First-principles data

Crystal & Symmetry & Case & Method & Remark & Result \\
\hline
α-alumina & R-3c & nickel interstitial (Ni$_{\mathrm{i}}$), BTE-RTA at 300 K, neutral defect density of 1e20 cm^-3 & PBEsol (partly with r²SCAN force constants) + T-matrix and Boltzmann transport & the same calculation in r2SCAN missed its lab check & phonon frequency (below which 50% of the heat is carried) 5.0 THz; phonon mean free path (below which 50% of the heat is carried) 30 nm \\
lone Al atom adsorbed on Cu(111) with both in-plane lattice constants expanded by 3% & - & - & RPBE & the same calculation in r2SCAN+rVV10 missed its lab check on metal adatoms & adsorption energy from the free atom (negative if bound) -2.599 eV \\
HfZrO4 & Pc & Al on Zr's site next to W on Hf's site, polar orthorhombic phase, Hf and Zr in alternate (001) planes, charge 0, spin 1/2, about C1 symmetry, nucleus: Al with 5 O at 1.81 to 2.06 Å, part of the defect, 3.86 Å from the atom with the most spin & PBEsol on HSE06 geometries & the isotropic part lacks core polarization & isotropic ²⁷Al hyperfine coupling a 0.22 MHz; axial ²⁷Al hyperfine coupling b (A∥ = a + 2b) 0.32 MHz \\
gaseous MoO2Br & - & name: bromodioxomolybdenum & binary-encounter-Bethe (BEB) theory on G0W0 levels//ωB97X-D3(BJ) & not checked against measurements & electron-impact ionization rate coefficient (Maxwellian electrons, kT = 2 eV) 2.2e-16 m³/s; electron-impact ionization rate coefficient (Maxwellian electrons, kT = 3 eV) 2.1e-15 m³/s; electron-impact ionization rate coefficient (Maxwellian electrons, kT = 5 eV) 1.4e-14 m³/s; electron-impact ionization rate coefficient (Maxwellian electrons, kT = 10 eV) 7.7e-14 m³/s \\
α-cristobalite SiO2(101) with 4.9 single silanols per nm² & - & band of the Si-O stretch of OH bonded to Si (2 modes per cell) at the reacting site after the step O-HfCl3* + NH3 → O-HfCl2(NH2)* + HCl (earlier: HfCl4 binds at O-H and loses Cl as HCl), 1.6 nm² cell & r²SCAN+rVV10 & such values missed their lab check in r2SCAN+rVV10; the product may have lower forms & harmonic wavenumber of the band's lowest mode 971 cm-1; harmonic wavenumber of the band's highest mode 980 cm-1 \\
cubic Y2O3 & Ia-3 & Al on Y's site, charge -1, spin 1/2, on the Y site with 6 O at a mean 2.28 Å, about C1 symmetry, nucleus: Y with 6 O at 2.22 to 2.38 Å, 3.83 Å from the atom with the most spin & HSE06 hybrid DFT & - & net spin on the atom (in its Voronoi cell) 0.097 electrons; net s spin on the atom (in its PAW sphere) 0.004 electrons; net p spin on the atom (in its PAW sphere) 0.014 electrons; net d spin on the atom (in its PAW sphere) 0.044 electrons; net f spin on the atom (in its PAW sphere) 0.004 electrons \\
Sn in fcc Ir (at the Σ3 (112)[1-10] STGB) & - & solute coverage of 1.38 nm⁻² & DFT (PBEsol) & the same calculation in r2SCAN missed its lab check & segregation energy from its most stable site in bulk Ir (negative if bound) (most stable site) -0.63 eV \\
monoclinic ZrO2 & P21/c & Co on Zr's site, charge -1, spin 2, about C1 symmetry, nucleus: O with 1 Co at 2.01 Å and 2 Zr at 2.03 to 2.04 Å, 2.01 Å from the atom with the most spin & HSE06 hybrid DFT & - & principal ¹⁷O hyperfine value (smallest in size) -7.71 MHz; principal ¹⁷O hyperfine value (middle in size) -9.64 MHz; principal ¹⁷O hyperfine value (largest in size) -26.4 MHz; core-polarization part of the isotropic ¹⁷O hyperfine coupling 5.02 MHz \\
zinc-blende silicon carbide & - & boron–carbon complex (B$_{\mathrm{Si}}$–C$_{\mathrm{Si}}$), 3C polytype, charge 0, spin 1/2, about Cs symmetry, nucleus: Si with 4 C at 1.88 to 1.92 Å, 4.32 Å from the atom with the most spin & PBEsol on HSE06 geometries & - & net spin on the atom (in its Voronoi cell) 0.010 electrons \\
Sn adatom on Au(100) & - & - & DFT (PBEsol) & the same calculation in r2SCAN+rVV10 missed its lab check on metal adatoms & adsorption energy from the free atom (negative if bound) -4.545 eV \\
gas-phase dissociative ionization e⁻ + LaCl2(OEt) → LaCl2 + OEt⁺ (rearranged) + 2 e⁻ & - & - & PBE0-D3(BJ)//ωB97X-D3(BJ) & not checked against measurements & thermochemical threshold energy at 0 K 11.16 eV \\
hydroxylated anatase TiO$_2$(001) (4.7 terminal OH nm⁻²) & - & reaction O-H* + Ti(C5Me5)(OMe)3 → O-Ti(C5Me5)(OMe)2* + MeOH (first ligand exchange), surface supercell of 1.28 nm² & RPBE//r²SCAN+rVV10 & not checked against measurements & adsorption energy before reaction (negative if bound) -0.02 eV; reaction energy (from the separated reactants to the separated products) 0.76 eV; reaction energy (from the separated reactants to the separated products, at the best site found) 0.35 eV; reaction energy (from the separated reactants to the adsorbed products, before desorption) 1.06 eV; desorption energy of the gaseous product -0.30 eV \\
reaction Rh(acac)(cod)* → Rh(cod)* + acac* on Rh(211) precovered with 7.9 NH per nm² & - & 1.78 nm² cell, acac: acetylacetonate, cod: 1,5-cyclooctadiene & harmonic transition-state theory on r²SCAN+rVV10//rev-vdW-DF2 & the same calculation in rev-vdW-DF2 missed its lab check on clean surfaces' barriers; the slab's lower magnetic state isn't used; may be too fast, as any rise to the separated fragments isn't counted & log10 of the forward rate constant in s⁻¹ (200 °C) 3.2; log10 of the forward rate constant in s⁻¹ (300 °C) 4.9; log10 of the forward rate constant in s⁻¹ (400 °C) 6.1 \\
stepped Si(001)-(2×1) with rebonded SB steps, H-terminated except at the reaction site & - & reaction GeCl4(g) → GeCl3* + Cl* (dissociative adsorption) at the two atoms of the upper terrace's last dimer (bare Si and bare Si), surface supercell of 4.73 nm² & r²SCAN+rVV10 & this method missed its lab check on barriers & activation barrier (from the adsorbed state) 0.18 eV; transition-state energy (relative to the separated reactants) -0.17 eV; reverse barrier 3.01 eV; overall barrier (largest rise from any state to a later one) 0.18 eV \\
amorphous phase of Ru$_{54}$Si$_{36}$N$_{10}$ & - & prepared by the melt-quenching technique & DFT (PBEsol) & a learned potential made the glass & shortest distance from N to the nearest N 2.51 Å; shortest distance from N to the nearest Si 1.72 Å; shortest distance from N to the nearest Ru 1.88 Å; shortest distance from Si to the nearest Si 2.35 Å; shortest distance from Si to the nearest Ru 2.26 Å; shortest distance from Ru to the nearest Ru 2.49 Å \\
the aqueous half-reaction [WO2Cl2(OH)2]²⁻ + H⁺ + e⁻ ⇌ [WOCl2(OH)3]²⁻ & - & - & LC-ωPBE-D3(BJ)/SMD//B3LYP-D4 with no outer waters & the same calculation in ωB97M-V/SMD missed its lab check; the method's mean absolute error on like measurements is 0.44 V & standard reduction potential vs SHE -0.36 V \\
gallium arsenide (GaAs) & - & silicon–zinc complex (Si$_{\mathrm{Ga}}$–Zn$_{\mathrm{Ga}}$), charge 0, Cs symmetry, atom: the defect's Si, with 4 As as neighbours & r2SCAN meta-GGA & - & on-site force constant (stiffest axis, with all other atoms held) 12.7 eV/Å²; on-site force constant (middle axis, with all other atoms held) 11.9 eV/Å²; on-site force constant (softest axis, with all other atoms held) 11.7 eV/Å² \\
Si dangling bond (backed by two Si and one O) with As in place of the Si near the interface of HfO2/SiO2 on Si(001) & - & interface 4 (lower Si(001) face in contact with SiO$_2$), 0.5 Å into the Si & HSE06 hybrid DFT & one site in one model; shallow levels aren't counted & stable charge across the gap of Si 0.00 e \\
the reaction Ru(Me-amd)2(CO)2* → Ru(Me-amd)(CO)2* + Me-amd* on Ru(0001) precovered with 12.6 Si per nm² & - & 1.59 nm² cell, Me-amd: N,N'-dimethylacetamidinate & r²SCAN+rVV10//rev-vdW-DF2 & the same calculation in rev-vdW-DF2 missed its lab check on clean surfaces' barriers; the surface itself rearranges; an adsorbed state may be short-lived; the layer has a lower arrangement that the search missed; the search may have missed a lower arrangement of the layer; the path may rise further; only an estimate, as no saddle converged & activation barrier from the adsorbed reactant 0.01 eV \\
zinc oxide (ZnO) & - & strontium on the zinc site (Sr$_{\mathrm{Zn}}$), charge q = 0, n$_{def}$ = 1×10²⁰ cm⁻³ & r²SCAN + T-matrix and Boltzmann transport & this method missed its lab check & mean phonon-defect scattering rate from the mass change alone (1.5 THz) 0.13 ns⁻¹; mean phonon-defect scattering rate from the mass change alone (2 THz) 0.57 ns⁻¹; mean phonon-defect scattering rate from the mass change alone (3 THz) 6.6 ns⁻¹; mean phonon-defect scattering rate from the mass change alone (4 THz) 5.9 ns⁻¹ \\
interstitial H near the interface of amorphous HfO2 on amorphous SiO2 & - & 4.0 Å into the amorphous HfO2 from interface 1, bonded to 1 O at charge +2, bonded to 3 Hf at charge -1 & TASK & one site in one model; one charge is only metastable; the glass itself may hold the carrier; not converged with the cell's size; the same calculation in HSE06 missed its lab check & transition level above valence band of amorphous HfO2 (+2/+1) -0.70 eV \\
amorphous In-Ga-Zn-O (In:Ga:Zn = 2:1:1) & - & O atom (of those within 4 Å) whose 1s level changes most at an O vacancy holding one H (charge +1) & HSE06 on r²SCAN geometries & such values missed their lab check; a learned potential made the glass; some sites include a lasting rearrangement of the glass & size of the quadrupole coupling C_Q of ¹⁷O (mean over 24 sites) 3.15 MHz; size of the quadrupole coupling C_Q of ¹⁷O (lowest of 24 sites) 0.62 MHz; size of the quadrupole coupling C_Q of ¹⁷O (highest of 24 sites) 6.37 MHz; scatter (1σ) of the size of the quadrupole coupling C_Q of ¹⁷O (over 24 sites) 1.42 MHz \\
hydroxylated (-111) facet of m-HfO$_2$ bearing 2.3 terminal and 2.3 bridging OH groups plus 2.3 adsorbed H$_2$O per nm² & - & reacted F2 (split into 2 × F (on Hf)), surface coverage 0.76 nm⁻² & r²SCAN on r²SCAN+rVV10 geometries & other products may be lower & shift of the vacuum level by the adsorbate (relative to the adsorbate-free surface) 0.27 eV \\
Si$_2$H$_6$* + Cl* → SiH$_3$SiH$_2$* + HCl* at the Si-terminated (110) facet of Mo$_3$Si with 8.9 Cl per nm² already preadsorbed & - & A = 1.35 nm² & harmonic transition-state theory on RPBE//rev-vdW-DF2 & an adsorbed state may be short-lived; the layer rearranges into a higher form than its reference, and a lower one may exist; the barrier may be too high, as the path starts above the reactants' lowest state; the surface itself rearranges & log10 of the forward rate constant in s⁻¹ (200 °C, per site at unit coverages) -16.4; log10 of the forward rate constant in s⁻¹ (300 °C, per site at unit coverages) -11.7; log10 of the forward rate constant in s⁻¹ (400 °C, per site at unit coverages) -8.4 \\
O_i near the SiO$_2$/Si(001) interface in model 3 & - & distance 2.4 Å into a-SiO$_2$ from interface 1, bonding: 2 Si (charge 0), 2 Si (charge -2), E$_F$ = VBM of Si, referenced to O$_2$ molecules & HISS & one site in one model; its depth differs with its charge; not checked against measurements & formation energy (charge -2) 3.24 eV \\
Ru at the Mo(110)/N-terminated wurtzite AlN(000-1) coincidence interface & - & 1 solute per 0.84 nm², 6:5 surface unit cell match, twist angle 19.5°, AlN strain 1.4% and -0.6% & DFT (PBEsol) & the same calculation in r2SCAN missed its lab check; an idealized interface, with no sites tried inside the AlN & Rice-Wang change in the work of separation per solute atom (negative if embrittling) (solute on the Mo fracture surface) 0.00 eV \\
Ga-substituted wurtzite ZnO (cation-site fraction 4.17%) with compensating cation vacancies (cation-site fraction 2.08%) & - & zero stress, single Zn$_{45}$Ga$_2$O$_{48}$ SQS, lowest-energy unconstrained switching path found, 48 f.u. reversed & HSE06 on r²SCAN+rVV10 geometries & - & computed band gap (at the transition state) 2.51 eV \\
formation of 2 NH$_2$* from N$_2$H$_4$* on Mo(110) with acac preadsorbed at an areal density of 2.3 nm⁻² & - & 1.75 nm² cell, acac: acetylacetonate & harmonic transition-state theory on optB88-vdW//rev-vdW-DF2 & the same calculation in rev-vdW-DF2 missed its lab check on clean surfaces' barriers; the layer has a lower arrangement that the search missed & log10 of the forward rate constant in s⁻¹ (200 °C) 10.4; log10 of the forward rate constant in s⁻¹ (300 °C) 11.0; log10 of the forward rate constant in s⁻¹ (400 °C) 11.4 \\
H/Ge(110) at a coverage of one H on every top-layer Ge atom & - & etch step (*Ge)(*GeH)2GeF + HF(g) + NH3(g) → (*GeH)2GeF2 + *GeH + NH3(g) (HF breaking the Ge-Ge back bond, with NH3 as the proton's relay), in-plane cell area of 1.36 nm² & r²SCAN+rVV10 & this method missed its lab check on barriers; a higher saddle may lie on the way; a lower path may exist; the saddle covers only a later part of the step & activation barrier (from the adsorbed state) 1.61 eV; transition-state energy (relative to the separated reactants) 0.54 eV \\
amorphous In-Ga-Zn-O (In:Ga:Zn = 1:4:1) & - & Ga atom (bonded to 4 O; 3.75 Å from the defect) at an O vacancy (charge +2; the missing O was bonded to 2 Ga and 1 Zn; nearest metals Ga at 2.2 Å, Zn at 2.5 Å, Ga at 2.9 Å, Ga at 3.0 Å and Ga at 3.2 Å) & LAK on r²SCAN geometries & such values missed their lab check; a learned potential made the glass; includes a lasting rearrangement of the glass & quadrupole coupling C_Q of ⁷¹Ga 18.8 MHz \\
O interstitial near the amorphous SiO$_2$/amorphous InGaZnO$_4$ interface & - & 5.7 Å inside amorphous InGaZnO$_4$ from interface 1, coordinated by 1 In, 1 O and 1 Zn in the +2 charge state and by 2 Ga, 1 In and 1 Zn in the -2 state & HSE06 hybrid DFT & one site in one model; the defect moves or rebonds away from this site; its depth differs with its charge & net spin moment (charge state -2) 0.00 μB; length of the O atom's shortest bond, to Ga (charge state -2) 1.910 Å; intrinsic atomic orbital (IAO) charge of the O atom (charge state -2) -0.88 e \\
the intermediate in the aqueous cleavage of the Si-O bond of SiH(GeH3)2-OH (a cluster model of SiGe) by HF with H3O⁺ & - & 3 further explicit waters, etchant at 1 mol/L, its parts already together, associative path; at this point: adduct & B3LYP-D4/C-PCM & - & Si-O distance (bond to the leaving group) 2.450 Å; Si-F distance (new bond) 1.706 Å; angle between the new bond and the bond to the leaving group 177 degrees \\